[r²SCAN+U] UBa2CsO5 in No. 71: cesium 5p occupation number per atom = 5.9, occupied Cs 5p band centre relative to the VBM = -8.81 eV, barium 5p occupation number per atom = 5.9, occupied Ba 5p band centre relative to the VBM = -12.07 eV, uranium 6d occupation number per atom = 1.6, occupied U 6d band centre relative to the VBM = -3.63 eV
[r2SCAN] GaAuCa in No. 44: gold 5d occupation number per atom = 9.7, centroid of the occupied Au 5d PDOS (EF = 0) = -4.81 eV, gallium 4s occupation number per atom = 1.4, centroid of the occupied Ga 4s PDOS (EF = 0) = -6.23 eV, gallium 4p occupation number per atom = 2.9, centroid of the occupied Ga 4p PDOS (EF = 0) = -2.36 eV
[r²SCAN+U] WCe6O12 in No. 148: cerium 5d occupation number per atom = 1.2, centroid of the occupied Ce 5d PDOS (EF = 0) = -4.76 eV, cerium 4f occupation number per atom = 1.1, centroid of the occupied Ce 4f PDOS (EF = 0) = -0.76 eV, tungsten 5d occupation number per atom = 3.2, centroid of the occupied W 5d PDOS (EF = 0) = -5.67 eV
[r2SCAN] Zn5Ag2Co in No. 139: cobalt 3d occupation number per atom = 8.0, centroid of the occupied Co 3d PDOS (EF = 0) = -2.33 eV, silver 4d occupation number per atom = 9.9, centroid of the occupied Ag 4d PDOS (EF = 0) = -5.44 eV, zinc 3d occupation number per atom = 10, centroid of the occupied Zn 3d PDOS (EF = 0) = -7.84 eV
[r2SCAN] Ni4Cr in No. 87: chromium 3d occupation number per atom = 5.1, centroid of the occupied Cr 3d PDOS (EF = 0) = -2.35 eV, nickel 3d occupation number per atom = 8.8, centroid of the occupied Ni 3d PDOS (EF = 0) = -2.03 eV
[r²SCAN+rVV10] NbZrTe4 in No. 10: tellurium 5p occupation number per atom = 4.2, centroid of the occupied Te 5p PDOS (EF = 0) = -2.98 eV
[r2SCAN] ZnCuBaSi2 in No. 119: barium 5p occupation number per atom = 6.0, centroid of the occupied Ba 5p PDOS (EF = 0) = -12.98 eV, copper 3d occupation number per atom = 9.7, centroid of the occupied Cu 3d PDOS (EF = 0) = -3.00 eV, zinc 3d occupation number per atom = 10, centroid of the occupied Zn 3d PDOS (EF = 0) = -7.48 eV
[r2SCAN] HfMgSc6 in No. 123: scandium 3d occupation number per atom = 1.9, centroid of the occupied Sc 3d PDOS (EF = 0) = -0.90 eV, hafnium 5d occupation number per atom = 3.3, centroid of the occupied Hf 5d PDOS (EF = 0) = -0.94 eV
[r2SCAN] Al3GaNi2 in No. 115: aluminum 3p occupation number per atom = 2.1, centroid of the occupied Al 3p PDOS (EF = 0) = -3.60 eV
[r²SCAN+rVV10] GaIn4Br5 in No. 87: bromine 4p occupation number per atom = 5.3, occupied Br 4p band centre relative to the VBM = -3.16 eV
[r2SCAN] RhIrGaAl in P4mm: gallium 4p occupation number per atom = 2.1, centroid of the occupied Ga 4p PDOS (EF = 0) = -5.42 eV, aluminum 3p occupation number per atom = 2.1, centroid of the occupied Al 3p PDOS (EF = 0) = -5.33 eV
[r2SCAN] SnInPt4La2 in No. 164: tin 5p occupation number per atom = 2.7, centroid of the occupied Sn 5p PDOS (EF = 0) = -3.60 eV
[r²SCAN+rVV10] AgY2RbS4 in No. 63: rubidium 4p occupation number per atom = 6.0, occupied Rb 4p band centre relative to the VBM = -10.23 eV, silver 4d occupation number per atom = 9.7, occupied Ag 4d band centre relative to the VBM = -3.81 eV, yttrium 4d occupation number per atom = 1.8, sulfur 3p occupation number per atom = 4.9
[r²SCAN+rVV10] C30H24F6N8O8S2Zn in No. 2: zinc 3d occupation number per atom = 10, occupied Zn 3d band centre relative to the VBM = -4.86 eV, carbon 2p occupation number per atom = 2.6, occupied C 2p band centre relative to the VBM = -5.42 eV, oxygen 2p occupation number per atom = 4.8, occupied O 2p band centre relative to the VBM = -3.85 eV
[r2SCAN] Al4CuPd5 in No. 123: palladium 4d occupation number per atom = 9.4, centroid of the occupied Pd 4d PDOS (EF = 0) = -3.97 eV, copper 3d occupation number per atom = 9.8, centroid of the occupied Cu 3d PDOS (EF = 0) = -2.46 eV, aluminum 3p occupation number per atom = 2.2, centroid of the occupied Al 3p PDOS (EF = 0) = -4.33 eV
[r2SCAN] Ga9Zr2Mg in No. 123: zirconium 4d occupation number per atom = 3.3, centroid of the occupied Zr 4d PDOS (EF = 0) = -2.78 eV, gallium 4s occupation number per atom = 1.1, centroid of the occupied Ga 4s PDOS (EF = 0) = -6.36 eV, gallium 4p occupation number per atom = 2.1, centroid of the occupied Ga 4p PDOS (EF = 0) = -4.06 eV
[r²SCAN+rVV10] Ag5Cl8 in C2/m: silver 4d occupation number per atom = 9.7, centroid of the occupied Ag 4d PDOS (EF = 0) = -2.98 eV, chlorine 3p occupation number per atom = 5.5, centroid of the occupied Cl 3p PDOS (EF = 0) = -2.89 eV
[r²SCAN+rVV10] HgSb2I6 in P-31m: mercury 5d occupation number per atom = 10, occupied Hg 5d band centre relative to the VBM = -5.56 eV, antimony 5s occupation number per atom = 2.0, occupied Sb 5s band centre relative to the VBM = -9.27 eV, antimony 5p occupation number per atom = 2.4, iodine 5p occupation number per atom = 5.2
[r2SCAN] BiAg3O4 in No. 218: silver 4d occupation number per atom = 9.5, centroid of the occupied Ag 4d PDOS (EF = 0) = -3.85 eV, bismuth 6s occupation number per atom = 1.8, centroid of the occupied Bi 6s PDOS (EF = 0) = -9.68 eV, bismuth 6p occupation number per atom = 1.4, centroid of the occupied Bi 6p PDOS (EF = 0) = -4.64 eV
[r²SCAN+rVV10] GaNaFr2Cl6 in No. 225: gallium 4s occupation number per atom = 0.9, occupied Ga 4s band centre relative to the VBM = -6.97 eV, gallium 4p occupation number per atom = 1.5, chlorine 3p occupation number per atom = 5.6, occupied Cl 3p band centre relative to the VBM = -1.15 eV
[r²SCAN+rVV10] ZnSr2SbP in No. 11: zinc 3d occupation number per atom = 10, occupied Zn 3d band centre relative to the VBM = -7.45 eV, antimony 5s occupation number per atom = 1.8, occupied Sb 5s band centre relative to the VBM = -9.13 eV, antimony 5p occupation number per atom = 4.8, occupied Sb 5p band centre relative to the VBM = -2.06 eV
[r2SCAN] MgSc3N in No. 12: scandium 3d occupation number per atom = 1.8, centroid of the occupied Sc 3d PDOS (EF = 0) = -1.57 eV, nitrogen 2p occupation number per atom = 4.2, centroid of the occupied N 2p PDOS (EF = 0) = -4.32 eV
[r2SCAN] Rb5P3O10 in No. 15: rubidium 4p occupation number per atom = 6.0, occupied Rb 4p band centre relative to the VBM = -8.97 eV, phosphorus 3p occupation number per atom = 1.1, occupied P 3p band centre relative to the VBM = -4.86 eV, oxygen 2p occupation number per atom = 5.1, occupied O 2p band centre relative to the VBM = -2.45 eV
[r2SCAN] Al5Ga4Cs3 in No. 119: aluminum 3p occupation number per atom = 2.2, occupied Al 3p band centre relative to the VBM = -2.80 eV
[r2SCAN] TaGdBa2O6 in No. 225: barium 5p occupation number per atom = 5.9, occupied Ba 5p band centre relative to the VBM = -11.06 eV, gadolinium 5d occupation number per atom = 1.4, occupied Gd 5d band centre relative to the VBM = -2.53 eV, gadolinium 4f occupation number per atom = 7.1, occupied Gd 4f band centre relative to the VBM = -1.70 eV
[r²SCAN+rVV10] C7H6N2O5 in Cc: nitrogen 2p occupation number per atom = 1.9, occupied N 2p band centre relative to the VBM = -7.56 eV
[r2SCAN] La5Sn3I in P63/mcm: lanthanum 5d occupation number per atom = 2.1, centroid of the occupied La 5d PDOS (EF = 0) = -1.79 eV, lanthanum 4f occupation number per atom = 0.1, centroid of the occupied La 4f PDOS (EF = 0) = -1.23 eV, tin 5s occupation number per atom = 1.4, centroid of the occupied Sn 5s PDOS (EF = 0) = -6.83 eV
[r2SCAN] InNi7Ca2P3 in No. 119: phosphorus 3p occupation number per atom = 4.2, centroid of the occupied P 3p PDOS (EF = 0) = -4.25 eV
[r2SCAN] Ga6MoHf in No. 123: gallium 4p occupation number per atom = 2.0, centroid of the occupied Ga 4p PDOS (EF = 0) = -4.51 eV
[r2SCAN] SrNiP2 in Cmcm: nickel 3d occupation number per atom = 8.9, centroid of the occupied Ni 3d PDOS (EF = 0) = -2.33 eV, phosphorus 3p occupation number per atom = 3.9, centroid of the occupied P 3p PDOS (EF = 0) = -3.76 eV
[r²SCAN+rVV10] Pm2CeRb3Se6 in No. 12: selenium 4p occupation number per atom = 4.9, occupied Se 4p band centre relative to the VBM = -2.68 eV
[r2SCAN] SnZnMg5 in No. 123: zinc 3d occupation number per atom = 10, centroid of the occupied Zn 3d PDOS (EF = 0) = -7.66 eV, tin 5s occupation number per atom = 1.8, centroid of the occupied Sn 5s PDOS (EF = 0) = -7.77 eV, tin 5p occupation number per atom = 4.4, centroid of the occupied Sn 5p PDOS (EF = 0) = -2.92 eV